Within MEAM (force field), rock-salt TiN in Fm-3m (+2% biaxial strain in the (001) plane, other dimensions held) (remark: without LO-TO splitting) is found to have a top optical phonon of 501 cm-1.
Within PET-OMAD-S (machine-learned potential), TiPtPd2Si4 in Pm, No. 6 (-2% uniaxial strain parallel to [010]) is found to have a volume of 14.8 Å³/atom.
Within GGA-PBEsol, an isolated sheet of HfSSe is found to have a hole mass (harmonic mean over directions) of 0.192 m_e.
Within PET-OMat-S (machine-learned potential), an isolated sheet of TiS2 (remark: without LO-TO splitting) is found to have a top optical phonon of 371 cm-1.
Within GW (G0W0 from PBEsol), Al3As2Sb in Cm is found to have a calculated band gap of 1.62 eV.
Within rSCAN, Al4HfGeSi2O14 in Cm, No. 8 is found to have a mean electron mass of 0.52 m_e.
Within GGA-PBEsol, HfPdAl in F-43m, No. 216 is found to have a lowest optical phonon at the zone centre (negative if imaginary) of 169.2 cm⁻¹.
Within GGA-PBEsol, InAl3Sb2As2 in Amm2, No. 38 is found to have a lowest optical phonon at the zone centre (negative if imaginary) of 35.27 cm⁻¹.